When orthorhombic SrCaZnAsP in Cmc2₁ is calculated with DFT-r2SCAN, the quadrupole coupling size (Ca) is 1.49 MHz, the highest NQR line (Ca) is 0.315 MHz, the field gradient Vzz (Zn) is 2.54 ×10²¹ V/m², the field gradient's asymmetry (Zn) is 0.59, the quadrupole coupling size (Zn) is 7.48 MHz and the highest NQR line (Zn) is 2.12 MHz.
When tetragonal Sr₄CaF₁₀ in I4/m is calculated with DFT-r2SCAN, the quadrupole coupling size (Ca) is 0.021 MHz and the highest NQR line (Ca) is 0.004 MHz.
We ran r2SCAN+U on orthorhombic MnVO₄ in Cmcm and found that its quadrupole coupling size (V) is 4.09 MHz and its highest NQR line (V) is 0.867 MHz.
We ran r2SCAN+U on tetragonal Sr₄CuZnW₂O₁₂ in P4/m and found that its quadrupole coupling size (Cu) is 135 MHz, its highest NQR line (Cu) is 67.3 MHz, its field gradient Vzz (Zn) is 6.05 ×10²¹ V/m², its field gradient's asymmetry (Zn) is 0.00, its quadrupole coupling size (Zn) is 17.8 MHz and its highest NQR line (Zn) is 5.35 MHz.
When orthorhombic SrZnGa₂Ge in Imm2 is calculated with DFT-r2SCAN, the quadrupole coupling size (Zn) is 8.93 MHz, the highest NQR line (Zn) is 2.58 MHz, the field gradient Vzz (Ge) is -4.91 ×10²¹ V/m², the field gradient's asymmetry (Ge) is 0.49, the quadrupole coupling size (Ge) is 23.3 MHz and the highest NQR line (Ge) is 3.80 MHz.
When rhombohedral Rb₂ZrTe₃O₁₂ in R3̄m is calculated with DFT-r2SCAN, the quadrupole coupling size (Zr) is 20.8 MHz, the highest NQR line (Zr) is 6.25 MHz, the field gradient Vzz (Te) is -18.1 ×10²¹ V/m² and the field gradient's asymmetry (Te) is 0.28.
When orthorhombic CaLaMg₁₀ in Pmmm is calculated with DFT-r2SCAN, the quadrupole coupling size (La) is 7.48 MHz and the highest NQR line (La) is 1.57 MHz.
We ran DFT-r2SCAN on tetragonal Ni₅GaS in P4/mmm and found that its quadrupole coupling size (S) is 3.85 MHz and its highest NQR line (S) is 1.92 MHz.
We ran r2SCAN+U on CeTiO3Cl in C2/m and found that its quadrupole coupling size (Cl) is 2.69 MHz and its highest NQR line (Cl) is 1.49 MHz.
We ran DFT-r2SCAN on rhombohedral Mg₄MnNb₃N₈ in R3̄m and found that its quadrupole coupling size (Nb) is 21.7 MHz and its highest NQR line (Nb) is 3.54 MHz.
We ran DFT-r2SCAN on CrMn3N in Pmn21 and found that its quadrupole coupling size (N) is 0.821 MHz and its highest NQR line (N) is 0.619 MHz.
When hexagonal Hf₃Zr₃FeGa₂ in P6̄2m is calculated with DFT-r2SCAN, the quadrupole coupling size (Zr) is 32.2 MHz, the highest NQR line (Zr) is 9.43 MHz, the field gradient Vzz (Fe) is 7.07 ×10²¹ V/m², the field gradient's asymmetry (Fe) is 0.04, the field gradient Vzz (Ga) is 9.24 ×10²¹ V/m² and the field gradient's asymmetry (Ga) is 0.01.
We ran DFT-r2SCAN on La2Ni2AsP in P-6m2 and found that its quadrupole coupling size (As) is 25.5 MHz, its highest NQR line (As) is 12.8 MHz, its field gradient Vzz (P) is -2.57 ×10²¹ V/m² and its field gradient's asymmetry (P) is 0.00.
When orthorhombic Ba₂Pd₈As in Amm2 is calculated with DFT-r2SCAN, the quadrupole coupling size (As) is 22.4 MHz and the highest NQR line (As) is 12.7 MHz.
When tetragonal HfMnAl₅ in P4/mmm is calculated with DFT-r2SCAN, the quadrupole coupling size (Mn) is 19.4 MHz and the highest NQR line (Mn) is 5.81 MHz.
When tetragonal PrBiCu₂O₂Se₂ in P4mm is calculated with DFT-r2SCAN, the quadrupole coupling size (Cu) is 6.48 MHz, the highest NQR line (Cu) is 3.66 MHz, the field gradient Vzz (O) is -5.01 ×10²¹ V/m², the field gradient's asymmetry (O) is 0.97, the quadrupole coupling size (O) is 3.10 MHz and the highest NQR line (O) is 0.824 MHz.
We ran DFT-r2SCAN on tetragonal La₃Ta₂P₂N₄ in I4/mmm and found that its quadrupole coupling size (N) is 1.61 MHz and its highest NQR line (N) is 1.35 MHz.
We ran DFT-r2SCAN on Hf2ZrGaN in Cmcm and found that its quadrupole coupling size (Zr) is 54.1 MHz, its highest NQR line (Zr) is 16.2 MHz, its field gradient Vzz (Ga) is 7.09 ×10²¹ V/m², its field gradient's asymmetry (Ga) is 0.44, its quadrupole coupling size (Ga) is 29.3 MHz and its highest NQR line (Ga) is 15.1 MHz.
We ran DFT-r2SCAN on Cu5AlGe in P4/mmm and found that its quadrupole coupling size (Ge) is 33.6 MHz and its highest NQR line (Ge) is 5.59 MHz.
When Sc5Mg2RuIr2 in P4/mbm is calculated with DFT-r2SCAN, the quadrupole coupling size (Ru) is 152 MHz and the highest NQR line (Ru) is 45.5 MHz.
When monoclinic C₈H₁₈Cl₂Cu₂S₂ in P2₁/c is calculated with r2SCAN+rVV10, the quadrupole coupling size (S) is 27.8 MHz, the highest NQR line (S) is 15.1 MHz, the field gradient Vzz (Cl) is -6.10 ×10²¹ V/m², the field gradient's asymmetry (Cl) is 0.73, the quadrupole coupling size (Cl) is 12.0 MHz and the highest NQR line (Cl) is 6.53 MHz.
We ran DFT-r2SCAN on tetragonal Ba₂Mg₄In₃Al in P4̄m2 and found that its quadrupole coupling size (Al) is 7.84 MHz and its highest NQR line (Al) is 2.35 MHz.
When orthorhombic CrVO₂Br₂ in Pmm2 is calculated with r2SCAN+U+rVV10, the quadrupole coupling size (V) is 7.58 MHz and the highest NQR line (V) is 1.58 MHz.
We ran DFT-r2SCAN on ScNi3Ge2 in P6/mmm and found that its quadrupole coupling size (Ni) is 6.25 MHz, its highest NQR line (Ni) is 3.15 MHz, its field gradient Vzz (Ge) is -11.6 ×10²¹ V/m², its field gradient's asymmetry (Ge) is 0.00, its quadrupole coupling size (Ge) is 55.0 MHz and its highest NQR line (Ge) is 9.17 MHz.
When tetragonal Cu₄Zn₄Al in I4/mmm is calculated with DFT-r2SCAN, the quadrupole coupling size (Zn) is 2.58 MHz, the highest NQR line (Zn) is 0.760 MHz, the field gradient Vzz (Al) is 0.47 ×10²¹ V/m², the field gradient's asymmetry (Al) is 0.00, the quadrupole coupling size (Al) is 1.68 MHz and the highest NQR line (Al) is 0.505 MHz.
We ran r2SCAN+rVV10 on C16H11NOS2 in P-1 and found that its quadrupole coupling size (N) is 3.91 MHz and its highest NQR line (N) is 3.37 MHz.
When monoclinic Ti₂VO₅ in C2/c is calculated with r2SCAN+U, the quadrupole coupling size (V) is 2.19 MHz and the highest NQR line (V) is 0.436 MHz.
We ran DFT-r2SCAN on Ca₅V₃O₁₂Cl apatite and found that its quadrupole coupling size (Cl) is 1.02 MHz and its highest NQR line (Cl) is 0.508 MHz.
When orthorhombic SrPdSn₆ in Amm2 is calculated with DFT-r2SCAN, the quadrupole coupling size (Pd) is 27.4 MHz and the highest NQR line (Pd) is 7.54 MHz.
We ran DFT-r2SCAN on tetragonal LaIn₂Al in P4/mmm and found that its quadrupole coupling size (In) is 208 MHz, its highest NQR line (In) is 34.6 MHz, its field gradient Vzz (Al) is 2.44 ×10²¹ V/m², its field gradient's asymmetry (Al) is 0.00, its quadrupole coupling size (Al) is 8.66 MHz and its highest NQR line (Al) is 2.60 MHz.
We ran DFT-r2SCAN on rhombohedral Cu₆Zn₈Al in R3̄ and found that its quadrupole coupling size (Al) is 15.3 MHz and its highest NQR line (Al) is 4.58 MHz.
When orthorhombic CaGeF₄ in Amm2 is calculated with DFT-r2SCAN, the quadrupole coupling size (Ge) is 10.0 MHz, the highest NQR line (Ge) is 1.64 MHz, the field gradient Vzz (F) is 5.39 ×10²¹ V/m² and the field gradient's asymmetry (F) is 0.70.